hybrid DFT (HSE06) run on rhombohedral AlNb₂Ru₄Ti (R3̄m), neutral carbon at an interstitial site (Cᵢ), 32-site supercell finished: density of electronic states g(E) within roughly 0.4 eV on either side of the Fermi level = 0.173 states/eV per atom
DFT (r2SCAN) run on cubic AlSnV₆ (Pm3̄) finished: density of electronic states g(E) within roughly 0.4 eV on either side of the Fermi level = 1.361 states/eV per atom
DFT (PBEsol) run on monoclinic Pd₃PtS₈ (C2/m) finished: density of electronic states g(E) within roughly 0.4 eV on either side of the Fermi level = 0.540 states/eV per atom
optPBE-vdW run on Ag4CuIn (P4/mmm), neutral Ag vacancy (12-fold site), 24-atom cell finished: density of electronic states g(E) within roughly 0.4 eV on either side of the Fermi level = 0.318 states/eV per atom
DFT (PBEsol) run on orthorhombic Ag₂CoCu (Pmm2) finished: density of electronic states g(E) within roughly 0.4 eV on either side of the Fermi level = 0.888 states/eV per atom, spin polarisation of the electronic states near the Fermi level = -64.45 %, isotropic shear modulus μ (Hill approximation) = 40.52 GPa, aggregate Young's modulus Y (VRH) = 111.3 GPa, maximum site-projected spin moment = 1.663 μ_B, Hill-averaged Poisson ratio = 0.373
DFT (PBEsol) run on trigonal C₃N₃V₂Zr₄ (P3m1), nickel on the vanadium site (Ni_V) (next to 3 C and 3 N), 1 of 6 replaced finished: density of electronic states g(E) within roughly 0.4 eV on either side of the Fermi level = 0.378 states/eV per atom, net spin magnetization integrated over the cell = 0.000 μ_B, maximum site-projected spin moment = 0.000 μ_B
DFT (PBEsol) run on tetragonal GaMg₆Zn (I4/mmm), thallium on the gallium site (Tl_Ga), 1 of 5 replaced (remark: doubtful) finished: density of electronic states g(E) within roughly 0.4 eV on either side of the Fermi level = 0.377 states/eV per atom
hybrid DFT (HSE06) run on Mg2WRh3 (P4/mmm), Pb substituting for Mg, 1 in 8 finished: density of electronic states g(E) within roughly 0.4 eV on either side of the Fermi level = 0.401 states/eV per atom
DFT (PBEsol) run on tetragonal BaCaMg (I4mm), neutral missing barium atom (v_Ba), 27-site supercell finished: density of electronic states g(E) within roughly 0.4 eV on either side of the Fermi level = 1.109 states/eV per atom
vdW-DF2 run on tetragonal SeZn₄Zr₃ (I4/mcm) finished: density of electronic states g(E) within roughly 0.4 eV on either side of the Fermi level = 0.509 states/eV per atom
DFT (PBEsol) run on B4NP2As (Cm), Si substituting for B (next to 3 As and 1 P), 1 in 16 finished: density of electronic states g(E) within roughly 0.4 eV on either side of the Fermi level = 0.123 states/eV per atom
rVV10 run on monoclinic Te₃Zr (P2₁/m), iodine on the tellurium site (I_Te) (site 1 of 3), 1 of 24 replaced finished: density of electronic states g(E) within roughly 0.4 eV on either side of the Fermi level = 0.328 states/eV per atom
DFT (PBEsol) run on FeIr4Al3 (P4/mmm), neutral Ir vacancy, 32-atom cell finished: density of electronic states g(E) within roughly 0.4 eV on either side of the Fermi level = 0.508 states/eV per atom, spin polarisation of the electronic states near the Fermi level = -45.89 %, net spin magnetization integrated over the cell = 16.11 μ_B, maximum site-projected spin moment = 3.155 μ_B
hybrid DFT (HSE06) run on alpha-Cr₂Ti, arsenic on the chromium site (As_Cr), 1 of 16 replaced (remark: doubtful: the average over energy may be far from the value at the Fermi level itself, and can even change the other way) finished: density of electronic states g(E) within roughly 0.4 eV on either side of the Fermi level = 0.486 states/eV per atom
vdW-DF2 run on tetragonal Au₂MgMn (P4/mmm), zinc on the magnesium site (Zn_Mg), 1 of 8 replaced finished: density of electronic states g(E) within roughly 0.4 eV on either side of the Fermi level = 0.487 states/eV per atom, spin polarisation of the electronic states near the Fermi level = -36.85 %, net spin magnetization integrated over the cell = 31.45 μ_B, maximum site-projected spin moment = 3.717 μ_B
DFT (r2SCAN) run on hexagonal B₆LuMgSc (P6̄m2) finished: density of electronic states g(E) within roughly 0.4 eV on either side of the Fermi level = 0.217 states/eV per atom, isotropic shear modulus μ (Hill approximation) = 175.3 GPa, aggregate Young's modulus Y (VRH) = 395.1 GPa, formation energy referenced to the P6/mmm phases of MgSc₂B₆ and MgLu₂B₆ = 3.409 meV/atom, Hill-averaged Poisson ratio = 0.127, isotropic aggregate V_P = 8.600 km s⁻¹
M06-SX run on β-Nb2C (P-31m) finished: density of electronic states g(E) within roughly 0.4 eV on either side of the Fermi level = 0.254 states/eV per atom
DFT (PBEsol) run on rhombohedral Ca₄ScTe₈Y₃ (R3̄m), neutral calcium on the tellurium site (Ca_Te) (next to 3 Ca, 1 Sc and 2 Y), 32-site supercell finished: density of electronic states g(E) within roughly 0.4 eV on either side of the Fermi level = 0.500 states/eV per atom
DFT (r2SCAN) run on Ba3InSb2O9 (P-3m1), neutral Ba vacancy (site 1 of 2), 45-atom cell finished: density of electronic states g(E) within roughly 0.4 eV on either side of the Fermi level = 0.033 states/eV per atom
vdW-DF3-opt1 run on tetragonal ordered Hf₁.₅Zr₀.₅Rh (P4/mmm), neutral missing hafnium atom (v_Hf) (13-fold site), 24-site supercell finished: density of electronic states g(E) within roughly 0.4 eV on either side of the Fermi level = 0.867 states/eV per atom
PBEsol+SOC run on tetragonal GaScY (P4/nmm), samarium on the yttrium site (Sm_Y), 1 of 8 replaced (remark: doubtful: the cells may be in different spin or electronic states, so their differences needn't come from the stated change) finished: density of electronic states g(E) within roughly 0.4 eV on either side of the Fermi level = 1.368 states/eV per atom, net spin magnetization integrated over the cell = 12.9 μ_B
DFT (PBEsol) run on orthorhombic MoTa₃W₂ (Cmmm) finished: density of electronic states g(E) within roughly 0.4 eV on either side of the Fermi level = 0.736 states/eV per atom
DFT (r2SCAN) run on monoclinic Bi₆LaY₅ (C2/m) finished: density of electronic states g(E) within roughly 0.4 eV on either side of the Fermi level = 0.119 states/eV per atom
DFT (r2SCAN) run on CaNi4Sn6 (I-42m) finished: density of electronic states g(E) within roughly 0.4 eV on either side of the Fermi level = 0.505 states/eV per atom
optPBE-vdW run on tetragonal Ag₆AlMg (P4/mmm) finished: density of electronic states g(E) within roughly 0.4 eV on either side of the Fermi level = 0.282 states/eV per atom
DFT (r2SCAN) run on tetragonal AuGe₂Zr₂ (P4/mbm), titanium on the zirconium site (Ti_Zr), 1 of 12 replaced finished: density of electronic states g(E) within roughly 0.4 eV on either side of the Fermi level = 0.414 states/eV per atom
HSE03 run on cubic AsNiZn (F4̄3m), neutral arsenic on the nickel site (As_Ni), 24-site supercell finished: density of electronic states g(E) within roughly 0.4 eV on either side of the Fermi level = 0.278 states/eV per atom
mBEEF run on monoclinic AsBiSc₄Se₂ (P2/m), neutral missing scandium atom (v_Sc) (next to 1 As, 2 Bi and 3 Se), 32-site supercell finished: density of electronic states g(E) within roughly 0.4 eV on either side of the Fermi level = 0.380 states/eV per atom
MS-B86bl run on orthorhombic AuNi₃Sb₄Sr₂ (C222) finished: density of electronic states g(E) within roughly 0.4 eV on either side of the Fermi level = 0.491 states/eV per atom
DFT (r2SCAN) run on Y3Cu3Al2In (Amm2) finished: density of electronic states g(E) within roughly 0.4 eV on either side of the Fermi level = 0.482 states/eV per atom
DFT-LDA run on tetragonal Al₄Ir₂NiRh (P4mm), neutral nickel on the iridium site (Ni_Ir) (8-fold site), 32-site supercell finished: density of electronic states g(E) within roughly 0.4 eV on either side of the Fermi level = 0.356 states/eV per atom
r2SCAN+rVV10 run on monoclinic Al₄CuNiRu₂ (Cm) finished: density of electronic states g(E) within roughly 0.4 eV on either side of the Fermi level = 0.324 states/eV per atom